{"formula": "La-Ga compound La2Ga3", "sg": "Cmcm", "xc": "r2SCAN", "remark": "metallic, and in good metals electrons carry most of the heat", "K/μ": 1.53, "longitudinal sound velocity [km/s]": 4.19, "transverse elastic wave velocity vt [km/s]": 2.47, "average speed of sound [km/s]": 2.74, "T_Debye [K]": 277, "minimum lattice thermal conductivity κ_min [W/m·K]": 0.58}